HSE predicts that CuHo3GeS7 in #173 (remark: 4f levels left out) has a computed band gap of 2.8 eV.
r²SCAN predicts that SnGaLa6 in #123 has a mean imaginary dielectric constant ε₂ due to interband transitions at wavelengths of 800 to 2500 nm of 44.
HSE gives AcSm2Rb3Te6 in #12 (remark: 4f levels left out) a computed min. direct gap of 2.60 eV, a computed fundamental gap including spin–orbit effects of 1.84 eV and a computed SOC-corrected minimum direct gap of 2.47 eV.
r²SCAN predicts that minium (lead(II,IV) oxide) has a second-order elastic constant C11 of 49.2 GPa, a second-order elastic constant C12 of 48.3 GPa, a second-order elastic constant C13 of 30.8 GPa, a second-order elastic constant C33 of 115 GPa, a second-order elastic constant C44 of 16.1 GPa and a second-order elastic constant C66 of 28.7 GPa.
r²SCAN gives HfPtAl2 in Cmcm a second-order elastic constant C11 of 264 GPa, a second-order elastic constant C12 of 90.5 GPa, a second-order elastic constant C13 of 134 GPa, a second-order elastic constant C22 of 299 GPa, a second-order elastic constant C23 of 102 GPa and a second-order elastic constant C33 of 192 GPa.
r²SCAN gives SnPd2Ca in #194 an energy width ΔE of the hyperbolic window of 0.00 eV and a mean imaginary dielectric constant ε₂ due to interband transitions at wavelengths of 800 to 2500 nm of 9.1.
r²SCAN gives Na2CaMgBi2 in Pmc21 a r2SCAN gap without SOC of 0.64 eV.
r²SCAN predicts that Ga9K2Fr in #119 has an atomic volume of 25 Å³ per atom.
r2SCAN+rVV10 gives Ta2Te2Se in #12 a bare Drude plasma energy of 2.41 eV, a lowest unscreened intraband plasma energy over electric-field directions of 0.76 eV, an energy of the lowest-lying plasmon of 19.34 eV, a percentage of solar radiation absorbed by an opaque slab of 61 %, a light transmittance τ_v of a 10 nm layer of 36 % and an energy width ΔE of the hyperbolic window of 0.39 eV.
r2SCAN+rVV10 predicts that Ca8As5Cl in #82 has a convex hull distance ΔE_hull of 0.0 meV atom⁻¹, a cohesive energy per atom of 4.02 eV atom⁻¹ and a ρ of 3.46 g cm⁻³.
r²SCAN predicts that Zn2NbZr3 in #65 has a mean net atomic charge of Zr from Bader analysis of 0.98 e, a mean net atomic charge of Nb from Bader analysis of -0.82 e and a mean net atomic charge of Zn from Bader analysis of -1.05 e.
r2SCAN+rVV10 predicts that Sr2ICl3 in #38 has an E_form of -2.6 eV atom⁻¹.
r²SCAN predicts that Sn3MnS6 in #11 has an average spin moment m_s per Mn site including the moments it induces of 4.91 μ_B.
HSE gives La3Sc2Ga3O12 garnet a computed min. direct gap of 5.02 eV and a computed fundamental gap including spin–orbit effects of 5.01 eV.
r²SCAN gives Pd2Mo3N in #213 a magnitude of C_Q(N) of 0.167 MHz and a highest ν_NQR(N) of 0.125 MHz.
r²SCAN predicts that AlPd2Mg in #225 has a Drude plasma energy ħΩ_p of 8.15 eV, a square root of the mean-square Fermi velocity of 10.3 ×10⁵ m/s and a figure of merit ρ_0λ of 7.76 ×10⁻¹⁶ Ω m².
r2SCAN+rVV10 gives SnY4AsSe2 in #10 an E_form of -1.7 eV atom⁻¹.
r²SCAN gives Sn3Ni4La2Sb in #115 an energy width ΔE of the hyperbolic window of 0.00 eV and a mean imaginary dielectric constant ε₂ due to interband transitions at wavelengths of 800 to 2500 nm of 25.
HSE predicts that 3R-TaS2 in R3m has a m_e* (lightest direction) of 1.3 m_0, a m_e* (heaviest direction) of 7.8 m_0, an electron DOS mass m_de of 3.6 m_0, a N_c at 300 K of 1.7e+20 cm⁻³, a hole effective mass of 1.7 m_0 and a smallest principal hole effective mass of 1.3 m_0.
r²SCAN gives PuTh2LaS4 in #10 a DOS at E_F with SOC of 0.63 per eV per atom.
r2SCAN+rVV10 predicts that Bi2Sc4SbTe in #10 has an atomic volume of 26 Å³ per atom.
r2SCAN+rVV10 predicts that MnCrTe3 in R-3 (remark: metallic, and in good metals electrons carry most of the heat) has a Pugh ratio (K/G) of 2.37, a speed of longitudinal sound waves of 3.75 km/s, a transverse sound velocity of 1.95 km/s, a Debye-averaged speed of sound of 2.18 km/s, a θ_D of 220 K and a minimum lattice thermal conductivity κ_min of 0.49 W/(m·K).
r²SCAN predicts that Al2AuCu6 in #2 has an absorptive part of the interband relative permittivity at 3 eV of 11 and an absorptive part of the interband relative permittivity at 5 eV of 6.2.
r²SCAN gives Ni4Ti2ZrSb4 in #121 an average Bader volume of Zr of 14.1 Å3, an average Bader volume of Ti of 10.9 Å3, an average Bader volume of Ni of 16.1 Å3 and an average Bader volume of Sb of 26.9 Å3.